First-principles data

formula  symmetry  functional  remark  highest Γ-point phonon frequency [1/cm]
cubic TaIrGe  F-43m, cubic  r2SCAN  without LO-TO splitting  208